First-principles data

crystal  space group  system  theory  remark  result
Ba2CP2Br2  C2/m  -  GLLB-SC  doubtful  hole effective mass (harmonic mean over directions) 1.003 m_e
HfTiZrNi4Si4  Imm2  -  DFT (r2SCAN)  -  Ti–neighbour distance averaged over the 12 closest atoms 2.731 angstrom
In3Ga3SSe5  Cm  sheet, 1 layer  r²SCAN+rVV10  -  cleaving energy 0.24 J/m²
Zr4C3O  Cmmm  neutral oxygen vacancy (VO), 32-atom simulation cell, with respect to the elemental phases  DFT (LDA)  doubtful: it includes the strain energy of another functional's geometry  energy of formation 5.80 eV
Hf2Ta5MoC6  P1  neutral Hf vacancy (site 1 of 2), 28-atom cell  DFT (r2SCAN)  -  mean outward relaxation of the nearest neighbours around the defect 0.006 angstrom; largest host-atom relaxation distance 0.183 angstrom
CuF3 (copper(III) fluoride)  R-3c  substitutional cadmium on the copper site (CdCu), substituted fraction x = 1/8  DFT-PBEsol  -  substitution energy E_sub -0.83 eV
ZrPdSn  P63/mmc  neutral antisite palladium on the tin sublattice (PdSn), 36-atom supercell  DFT-PBEsol  -  DOS near EF (about ±0.4 eV) 0.549 states/eV per atom
Cd5Zn3Se2Te6  R3m  neutral cadmium vacancy (VCd) (site 1 of 5), 48-atom supercell  r²SCAN+D4  doubtful  M_tot per cell 0.195 μ_B; largest single-site spin moment (m_max) 0.030 μ_B
Mg2MnI3Br3  P1  -  PBEsol+DMFT  -  long-time d-shell moment in the paramagnet (maximum over sites) 4.870 μ_B; largest instantaneous d-shell magnetic moment 4.882 μ_B
La2Cr4SiGe3C2  I4mm  -  DFT-PBEsol  -  volume 14.6 Å^3/atom
Ba2Ag5BiS6  C2/m  -  MACE-MPA-0 (machine-learned potential)  -  ΔHf -0.72 eV per atom
Ga3AlN4  Pmm2  substitutional oxygen on the nitrogen site (ON) (next to 1 Al and 3 Ga), substituted fraction x = 1/16  DSH  doubtful  M_tot per cell 0.000 μ_B; largest single-site spin moment (m_max) 0.000 μ_B
Cs2AgRhF6  Fm-3m  (110) surface, 9.3 Å film  hybrid DFT (HSE06)  -  theoretical Eg (direct) 2.887 eV
Ta2W3Mo2  C2/m  neutral Ta-on-W antisite (14-fold site), 28-atom cell, from the pure elements  SevenNet-l3i5 (machine-learned potential)  -  energy of formation -0.29 eV
EuCoGe3  I4mm  (100) surface, 6.4 Å film  MACE-MPA-0 (machine-learned potential)  -  surface energy per unit area 0.92 J/m²
TaMoS4  R3m  neutral sulfur vacancy (VS) (site 4 of 4), 24-atom supercell  r²SCAN+D3(BJ)  -  DOS near EF (about ±0.4 eV) 0.423 states/eV per atom
V13Pd3  Amm2  neutral vanadium vacancy (Vac_V) (site 2 of 7), 32-atom supercell  DFT (r2SCAN)  doubtful: a label or description may not fit the structure that was computed  mean outward relaxation of the nearest neighbours around the defect -0.014 angstrom
PtPd3  P-6m2  substitutional iridium on the platinum site (IrPt), substituted fraction x = 1/9  optB88-vdW  -  DOS near EF (about ±0.4 eV) 1.691 states/eV per atom
Mg2PdO4  Cmmm  Pt substituting for Pd, 1 in 4  DFT (r2SCAN)  -  substitution energy E_sub -0.28 eV
ZrTiMo2C4(010) surface  C2/m  4.6 Å thick  DFT (LDA)  -  WF 4.34 eV
Ga7Te10  R32  neutral gallium vacancy (VGa) (site 3 of 3), 34-atom cell, Ga-rich growth conditions  PBEsol+D3  doubtful: it includes the strain energy of another functional's geometry  energy of formation 1.85 eV
VNbO4  Pmma  -  DFT (r2SCAN)  -  lattice parameter a 3.933 angstrom; cell length b 6.213 angstrom; c-axis length 8.786 angstrom
CaRh2Al2  P4/mbm  (100) surface, 7.4 Å film  hybrid DFT (HSE06)  doubtful: it includes the strain energy of another functional's geometry  surface energy per unit area 1.86 J/m²
Cr2GaN  R3m  (11-20) surface, 8.5 Å film  hybrid DFT (HSE06)  -  theoretical band-gap energy 0.00 eV